Simulation summary

A C atom (in C8H19N2OW; bonded to 3 H and C; one of 6 alike) of the adsorbed product of the step O-W(NtBu)2(NMe2)* + H2O → O-W(NtBu)2(OH)* + HNMe2 (earlier: W(NtBu)2(NMe2)2 binds at O-H and loses NMe2 as HNMe2) on hydroxylated monoclinic HfO2(-111), with 2.3 terminal OH and 2.3 bridging OH per nm² (coverage 0.76 per nm²) was studied in r²SCAN+rVV10 (remark: the product may have lower forms), where its d(C–H) equals 1.09 angstrom, its r(C-C) equals 1.53 angstrom and its z − z(top heavy atom of the adsorbate-free surface) equals 3.0 angstrom.